Q: What does r²SCAN+rVV10 give for tetragonal K<sub>2</sub>TlVSe<sub>4</sub> in I-42m?
A: The volume is 29 Å³ per atom.

Task: estimate the HSE06 result for Ca2NpS4 in Pbam.
Answer: theoretical least direct gap 2.46 eV

Task: estimate the r2SCAN result for trigonal NiPt<sub>7</sub>Cu<sub>4</sub> in P-3m1.
Answer: nearest neighbours (Ni–Pt) 2.60 Å and nearest neighbours (Pt–Cu) 2.62 Å

Q: What does r2SCAN give for monoclinic Ce(AsO<sub>4</sub>)Cl in C2/m?
A: The mean Bader basin volume (Ce) is 15.6 Å³, the mean Bader basin volume (As) is 7.8 Å³, the mean Bader basin volume (O) is 15.4 Å³ and the mean Bader basin volume (Cl) is 28.7 Å³.

Q: What does r2SCAN give for triclinic Bi<sub>4</sub>Mg(P<sub>2</sub>O<sub>7</sub>)<sub>4</sub> in P1?
A: The mean Bader basin volume (Bi) is 17.5 Å³, the mean Bader basin volume (Mg) is 5.1 Å³, the mean Bader basin volume (P) is 2.9 Å³ and the mean Bader basin volume (O) is 17.1 Å³.

Task: estimate the r2SCAN result for tetragonal Ti<sub>4</sub>Ir<sub>5</sub>Al in P4/mmm.
Answer: absorption of a small sphere in water (400 to 700 nm) 8.8 μm²/μm³ and absorption of a small sphere in water (700 to 1350 nm) 7.3 μm²/μm³

Task: estimate the r2SCAN result for tetragonal Ca<sub>2</sub>CoIr<sub>3</sub>Ge<sub>4</sub> in P-4m2.
Answer: states at Fermi level with spin-orbit coupling 0.43 per eV per atom

Task: estimate the r²SCAN+rVV10 result for monoclinic Ba<sub>2</sub>CaSn<sub>2</sub>Sb<sub>4</sub> in C2/m.
Answer: states at Fermi level with spin-orbit coupling 0.31 per eV per atom